DFT results

the gas-phase reaction CH3CH(CH3)OH → CH3C(CH3)OH + H was studied in PBE0-D3(BJ) (remark: not checked against measurements), where its enthalpy of reaction at 298 K equals 369.7 kJ mol⁻¹ and its reaction entropy at 298 K and 1 bar equals 124 J/(mol K).
Si–Si bond scission by NH2O⁻ in water for the silicon model cluster SiH2(SiH3)–SiH3 (3 further explicit waters, etchant at 1 mol/L, associative path) was studied in ωB97M-V/SMD//B3LYP-D4 (remark: this method missed its lab check), where its electronic energy of the post-reaction complex with respect to the separated reactants equals -124.3 kJ mol⁻¹.
MoCl5 adsorbed on a full inhibitor layer of acetylacetone (enol) (bound by Hacac → C5H7O2* + H*; 2.6 per nm²), less one molecule per cell, on bare C54-phase TiSi2(001) (1.57 nm² cell) was studied in transition-state theory on r²SCAN+rVV10 (remark: not checked against measurements; the slab has a lower form; with estimated vibrations), where its activation energy for molecular desorption from the Arrhenius equation at 400 °C equals 5.62 eV, its base-10 logarithm of the Arrhenius A factor for non-dissociative desorption in s⁻¹ at 400 °C equals 19.4, its log10 of the molecular desorption rate constant in s⁻¹ at 250 °C equals -34.8, its log10 of the molecular desorption rate constant in s⁻¹ at 400 °C equals -22.7 and its log10 of the molecular desorption rate constant in s⁻¹ at 550 °C equals -15.1.
Within transition-state theory on HSE06-D3(BJ)//r²SCAN+rVV10, the reaction O-H* + Mo(cht)(CO)3 → O-Mo(CO)3(cht·H)* (Mo(cht)(CO)3 = tricarbonyl(cycloheptatriene)molybdenum) at a full inhibitor layer of bis(dimethylamino)dimethylsilane (bound by SiMe2(NMe2)2 + H* → SiC4H12N* + C2H7N; 2.1 per nm²), less one molecule per cell, on a-SiO2 with an OH site density of 4.1 sites/nm² (1.45 nm² cell, gas at 10 Pa) (remark: not checked against measurements; a lower path may exist; one patch of a glass that a learned potential made; the product can fall back, so it assumes a further step that takes 1 s; the reference layer relaxed to a lower form; the slab has a lower form; with estimated vibrations) is found to have a base-10 logarithm of the per-site net rate in s⁻¹ at 150 °C, assuming no competing reactions of -12.8, a base-10 logarithm of the per-site net rate in s⁻¹ at 250 °C, assuming no competing reactions of -13.0 and a base-10 logarithm of the per-site net rate in s⁻¹ at 350 °C, assuming no competing reactions of -13.2.
An O atom (bonded to 2 Ga and 1 Zn; 2.72 Å from the defect) at an O vacancy holding one H (charge +1; as H on metal; the missing O was bonded to 2 Ga and 1 Zn; nearest metals Ga at 1.7 Å, Ga at 1.8 Å, Zn at 3.4 Å, Ga at 3.9 Å and In at 3.9 Å) in low-density a-InGaZnO4 model with ρ = 5.24 g·cm⁻³ was studied in HSE06 on r²SCAN geometries (remark: such values missed their lab check; a learned potential made the glass), where its ¹⁷O quadrupolar coupling constant C_Q equals 4.68 MHz.
Mo3Si thermal ALD with alternating MoI4 and SiH2Cl2 pulses, MoI4 first, on Si-terminated Mo3Si(110) (doses: 10 Pa for 2 s then 100 Pa for 10 s, with 5 s purges) was studied in a mean-field microkinetic model on RPBE//rev-vdW-DF2 (worse than guessing on published processes) (remark: this model missed its lab check; growth from the precursor alone may be false; some by-products' volatility is assumed; unlimited, CVD-like growth from an endless supply of gas, off the film's composition; the amount may depend on the film's assumed reach), where its net GPC (Mo, 200 °C) equals 38 atoms/nm² and its net GPC (Si, 200 °C) equals 76 atoms/nm².
Within HSE06 (partly with r²SCAN force constants) + T-matrix and Boltzmann transport, the Pb_Ga defect in wurtzite GaN (charge +1, no free-carrier scattering, 1e20 defects/cm³, averaged over directions) (remark: the same calculation in r2SCAN missed its lab check on dopants that give free carriers; the defect's scattering is probably a little low; from a small supercell, whose images affect the defect strongly) is found to have a suppression of the phonon thermal conductivity at 300 K of 58 % and an increase in thermal resistivity at 300 K of 5.8 m K/kW.
Within rev-vdW-DF2//r²SCAN+rVV10, the reaction O-H* + MoOCl4 → O-MoOCl3* + HCl on amorphous MoO3 surface bearing 4.1 OH groups per square nanometer, a model of the native oxide on Mo metal (1.46 nm² cell) (remark: not checked against measurements; one patch of a glass that a learned potential made) is found to have a ΔEr for non-interacting reactants going to non-interacting products of -0.04 eV.
niobium-doped 2H-WS2 (P63/mmc) at a doping level of 7.7×10²⁰ atoms/cm³ (4.17% W-site substitution) (bulk layered crystal, periodic array of neutral dopants, at the undoped r2SCAN+rVV10 lattice, no spin-orbit coupling) was studied in HSE06 on r²SCAN+rVV10 geometries (remark: this method missed its lab check), where its c-axis optical mass m*_opt (undoped host, rigid bands, same hole concentration) equals 0.889 m_0 and its optical mass m*_opt normal to c (undoped host, rigid bands, same hole concentration) equals 0.682 m_0.
Within r²SCAN, an In atom (bonded to 6 O; 3.70 Å from the defect) at interstitial H (charge -1; as H on metal; nearest metals Zn at 1.7 Å, Zn at 1.8 Å, Ga at 2.2 Å, Zn at 2.9 Å and Zn at 3.1 Å) in amorphous indium gallium zinc oxide with an atomic ratio of In:Ga:Zn = 1:1:2 (remark: not checked against measurements; a learned potential made the glass; usually not the lowest form at this charge; includes a lasting rearrangement of the glass; without the cell's charged background, about 0.2 eV higher per unit of positive charge; with the core hole its sign may differ) is found to have an initial-state chemical shift of the In 1s binding energy from its mean in the defect-free film of -0.15 eV and an initial-state In 1s core-level binding energy shift relative to the same atom in the defect-free structure of -0.04 eV.
gaseous TaF3(OH) (name: trifluoro(hydroxo)tantalum) was studied in ωB97X-D3(BJ), where its distance from the tantalum centre to a ligand fluorine atom equals 1.879 Å, its Ta-O internuclear distance equals 1.876 Å, its minimum F-Ta-F angle equals 94 °, its largest ∠F–Ta–F equals 139 °, its min ∠F-Ta-O equals 99 ° and its largest angle subtended at Ta by F and O equals 141 °.
The reaction Si-H* + SiMe3Cl → Si-SiMe3* + HCl (ligand exchange on a hydrogen-ended surface) on H-terminated Si(100)-(2×1) with one H per dimer atom (1.18 nm² cell) was studied in transition-state theory on r²SCAN+rVV10 (remark: not checked against measurements), where its log10 of the surface reaction rate constant in s⁻¹, starting from the adsorbed state, at 300 °C equals -3.6 and its log10 of the surface reaction rate constant in s⁻¹, starting from the adsorbed state, at 400 °C equals -1.3.